1. the reaction HCHO* → HCO* + H* on Mo(110) precovered with 3.6 PF3 per nm², 1.12 nm² cell: rev-vdW-DF2 (remark: this method missed its lab check on clean surfaces' barriers) activation energy from the adsorbed reactant 0.41 eV, activation barrier for the back reaction starting from separately adsorbed products 0.82 eV, TS energy shift, covered minus clean surface, gas-referenced -0.06 eV
2. reaction Ru(dmpd)2* → Ru(CH3C(CH)CHC(CH2)CH3)(dmpd)* + H* on Ru(0001) precovered with 7.5 O per nm², 1.59 nm² cell, dmpd: 2,4-dimethylpentadienyl: rev-vdW-DF2 (remark: this method missed its lab check on clean surfaces' barriers) activation energy from the adsorbed reactant 0.33 eV, TS energy shift, covered minus clean surface, gas-referenced 0.44 eV
3. dissociation of adsorbed SiH3CH3 into adsorbed CH3 and SiH3 on the Ni/Si-terminated NiSi(111) surface bearing 1.9 cyclopentadienyl (Cp) per nm², slab area 1.54 × 10⁻¹⁴ cm² per cell: optB88-vdW//rev-vdW-DF2 (remark: the same calculation in rev-vdW-DF2 missed its lab check on clean surfaces' barriers; an adsorbed state may be short-lived; only an estimate, as no saddle converged) activation energy from the adsorbed reactant 1.12 eV
4. reaction SiH(CH3)3* → SiH(CH3)2* + CH3* on Ir(111) precovered with 1.9 hfac per nm², 1.61 nm² cell, hfac: hexafluoroacetylacetonate: rev-vdW-DF2 (remark: this method missed its lab check on clean surfaces' barriers; the barrier may be too high, as the path starts above the reactants' lowest state; further bonds break past the saddle) activation energy from the adsorbed reactant 1.85 eV, saddle-point energy with respect to the gaseous reactant 1.26 eV